Task: estimate the DFT (r2SCAN) result for Sr2MgRuO6 (space group C2/m).
Answer: Sr 4d partial density of states at the Fermi level per eV per Sr atom 0.063, Ru 4d partial density of states at the Fermi level per eV per Ru atom 1.38 and O 2p partial density of states at the Fermi level per eV per O atom 0.35

Q: What does DFT (r2SCAN) give for ScCoBC (space group P4/nmm)?
A: The real permittivity ε′ at 633 nm is 0.68 and the ε″(633 nm) is 19.

Task: estimate the r2SCAN+rVV10 result for Rb₃Ce₂AcSe₆ (space group C2/m, #12).
Answer: enthalpy of formation -2.04 eV/atom

Q: What does DFT (r2SCAN) give for Cs3Ag2PbF9 (space group P-3m1)?
A: The enthalpy of formation is -2.28 eV/atom.

Task: estimate the DFT (r2SCAN) result for Cu2PtAl (space group I-4m2) (remark: metallic, and in good metals electrons carry most of the heat).
Answer: bulk modulus divided by modulus of rigidity 3.37, longitudinal acoustic velocity 4.79 km s⁻¹, shear sound velocity 2.21 km s⁻¹, mean sound speed 2.49 km s⁻¹, Θ_D 315 K and minimal lattice thermal conductivity (k_min) 0.93 W/m·K

Task: estimate the r2SCAN+rVV10 shifted to the HSE06 gap result for SrLaAuSe2S (space group Cmcm).
Answer: refractive index extrapolated to infinite wavelength 2.67, electronic contribution to the dielectric constant 7.14, n(589 nm) 2.99, birefringence in the long-wavelength limit 0.030, birefringence value (Δn) at λ = 589 nm 0.101 and direct absorption edge (α = 1 μm⁻¹) 2.19 eV

Task: estimate the DFT (r2SCAN) result for Sc₅Pt₆Sn (space group Immm, #71).
Answer: shear modulus 34.5 GPa, E 95.9 GPa, Poisson's coefficient ν 0.39, mass density 11.8 g/cm³, K 146 GPa and universal anisotropy 0.65

Q: What does DFT (r2SCAN) give for CaNpTiO6 (space group P-31c)?
A: The E_hull is 34 meV per atom, the atomisation energy per atom is 6.37 eV/atom, the mass density is 5.72 g/cm³ and the SOC-corrected formation energy is -3.277 eV/atom.

Q: What does DFT (r2SCAN) give for Hf₂Ru₅AlB₂ (space group P4/mbm, #127)?
A: The Hf 5d electron count per atom (filled states) is 2.8, the hafnium 5d band centre (filled states only, Fermi level at zero) is -2.70 eV, the Ru 4d electron count per atom (filled states) is 7.3, the ruthenium 4d band centre (filled states only, Fermi level at zero) is -2.52 eV, the Al 3p electron count per atom (filled states) is 2.2 and the aluminum 3p band centre (filled states only, Fermi level at zero) is -3.09 eV.

Q: What does r2SCAN with spin–orbit coupling give for Fe₃Rh₄Si (space group I4/mmm, #139)?
A: The magnetic anisotropy constant K is -0.91 MJ/m³, the magnetic anisotropy ΔE is -0.20 meV per magnetic atom and the spin magnetization is 1.39 T.

Q: What does r2SCAN+rVV10 give for Rb₂Tm₂NpSe₆ (space group C2/m, #12)?
A: The closest Tm–Se contact distance is 2.82 angstrom, the closest Np–Se contact distance is 2.83 angstrom and the closest Rb–Se contact distance is 3.42 angstrom.

Q: What does DFT (r2SCAN) give for V₂Rh₃Ir₃ (space group Amm2, #38)?
A: The mean Bader charge on vanadium atoms is 1.34 e, the mean Bader charge on rhodium atoms is -0.32 e and the mean Bader charge on iridium atoms is -0.57 e.